First-principles data

## AgAlSiTe4 (I-4), neutral Te-on-Ag antisite defect (Te(Ag)), 35-atom supercell
DFT (r2SCAN) results
mean outward NN displacement Δr around the defect: 0.248 angstrom
displacement d_max of the most displaced host atom: 0.555 angstrom

## RhNi3Ge4 (Pm), neutral Ni vacancy defect (Vac(Ni)) (site 1 of 3), 32-atom supercell, elemental reference states
vdW-DF2 results
remark: doubtful: it includes the strain energy of another functional's geometry
formation energy E_f: 0.4 eV